Calculated properties

N_O near the a-SiO2/a-InGaZnO4 interface, 1.3 Å into the amorphous SiO2 from interface 1, at a site bonded to 2 Si + 1 Zn by HSE (remark: one site in one model; this method missed its lab check; includes rebonding) -> mass-weighted displacement ΔQ between the charge states (+1/0) 7.2 amu^½ Å
H at an interstitial site in amorphous In-Ga-Mg oxide (In:Ga:Mg = 1:1:1 at. ratio), charge -1, with H bonded to Ga at 1.58 Å, In at 2.23 Å, and 2.47 Å from the nearest O by r²SCAN (remark: a learned potential made the glass; this method's wavenumbers just missed their lab check) -> highest harmonic wavenumber of H 1851 cm-1, Bader charge of H -0.48 e